DFT results

GGA-PBEsol gives Hf2GaAl3 in R-3m a resistivity times mean free path, ρλ (in the basal plane) of 36.25 10⁻¹⁶ Ω m², a resistivity times mean free path, ρλ (along c) of 32.93 10⁻¹⁶ Ω m², a Poisson's ratio (Hill average) of 0.196, a longitudinal speed of sound in a polycrystal of 5.484 km/s, a transverse speed of sound in a polycrystal of 3.372 km/s and an elastic Debye temperature of 433.4 K.
r²SCAN predicts that ZrAuCuAl in F$\bar{4}$3m, #216 (remark: without LO-TO splitting) has a top optical phonon of 227 cm-1.
r²SCAN predicts that BaCaBiAsO$_{6}$ in R3, #146 (in the BaCaBiSbO$_{6}$ lattice) has a lowest optical phonon at the zone centre (negative if imaginary) of 95.76 cm⁻¹, a mean electronic relative permittivity of 5.190, a long-wavelength refractive index (mean over directions) of 2.278 and a birefringence (extraordinary less ordinary index) of -0.107.
r²SCAN predicts that NaLi$_{2}$AgHfS$_{4}$ in P$\bar{4}$2m, #111 has a mean electronic relative permittivity of 3.631, a long-wavelength refractive index (mean over directions) of 1.905 and a birefringence (extraordinary less ordinary index) of 0.163.